Computed values

formula; case; functional; remark; theoretical energy gap change due to doping, between the band edges of host character [eV]
GaSb:Sn (F-43m, N_Sn = 5.5×10²⁰ cm⁻³, 3.12% of Sb sites); periodic dopant array, charge state q = 0, cell fixed to the undoped r2SCAN+rVV10 lattice, no SOC; TASK on r2SCAN geometries; the same calculation in HSE06 missed its lab check; -0.026
3C-SiC:Se (F-43m, 1.56% of C sites, [Se] = 7.6×10²⁰ cm⁻³); neutral dopants in a periodic supercell, undoped r2SCAN lattice parameters, without SOC; r2SCAN meta-GGA; the same calculation in HSE06 missed its lab check; -0.080